formula; symmetry; system; theory; remark; result
elementary step SiClI3* + * → SiI3* + Cl* on tetragonal MoSi2(112) with Si termination; -; -; rev-vdW-DF2; "this method missed its lab check; an adsorbate has partly split; the barrier may be far too high, as the path may not begin at the reactant's lowest pose; DFT didn't follow the whole path; an earlier saddle may be higher"; activation barrier from the adsorbed reactant 0.85 eV
dissociative electron ionisation of an isolated GeCl2(CO) molecule into GeCl(CO)⁺, atomic chlorine and 2 outgoing electrons; -; -; B2GP-PLYP-D3(BJ)//ωB97X-D3(BJ); not checked against measurements; thermochemical threshold energy at 0 K 10.98 eV
α-quartz SiO2; P3_221, no. 154; lithium in an interstitial position (Li_i), M_tot = 1 μ_B at q = 0, M_tot = 0 μ_B at q = -1; HISS; "one charge is never the lowest (negative U); such values missed their lab check"; "vertical photoionization energy (electron release from charge -1) 4.37 eV; vertical emission energy if radiative (hole capture at charge -1) 4.61 eV"
O⁺ fragment ion production via e⁻ + ReO3Cl → ReO2Cl + O⁺ + 2e⁻ in the gas phase; -; -; B2GP-PLYP-D3(BJ)//ωB97X-D3(BJ); not checked against measurements; thermochemical threshold energy at 0 K 19.80 eV